First-principles data

Task: estimate the HISS result for a monoclinic Pb3 S1 Se1 Te1(100) slab (C2/m) (19.5 Å thick film).
Answer: calculated direct band gap 1.004 eV

Q: What does HSE06 hybrid DFT give for the (100) facet of tetragonal CdSnWO6 (cadmium tin tungsten oxide) (P42nm) (9.7 Å thick film)?
A: The calculated direct band gap is 3.888 eV.